Simulation summary

* CuScTe2 in C2/m: r2SCAN meta-GGA theoretical density 5.91 g/cc, energy relative to the most stable decomposition products 9 meV atom⁻¹, energy of cohesion 4.03 eV/atom
* hexagonal Cs3PtO3I in P63/m, no. 176: r2SCAN meta-GGA theoretical density 5.02 g/cc, energy relative to the most stable decomposition products -51 meV atom⁻¹, energy of cohesion 3.57 eV/atom